First-principles data

We ran SevenNet-0 (machine-learned potential) on BaSb₂AlGaO₇ in R3, #146 and found that its E_form is -2.15 eV atom⁻¹.

We ran HSE06 on Ge₅Te₆ in C2/m, #12 and found that its DOS near E_F (about ±0.4 eV) is 0.389 states/eV per atom.

We ran PBEsol on IrRh₂Al₃ in P4/mmm, #123 and found that its DOS near E_F (about ±0.2 eV) is 0.282 states/eV per atom, its VRH shear modulus G is 113.3 GPa, its modulus of elasticity (Hill average) is 290.8 GPa, its elastic constant C11 is 354.1 GPa, its elastic constant C12 is 157.5 GPa and its elastic constant C13 is 161.4 GPa.

We ran r2SCAN on the (11-20) surface of HfZrB4 in P6/mmm (9.4 Å film) and found that its average nearest-neighbor distance ⟨d_NN⟩ is 2.011 Å, its film thickness measured between the outermost atomic centers is 8.061 Å and its shortest nearest-neighbor distance is 1.717 Å.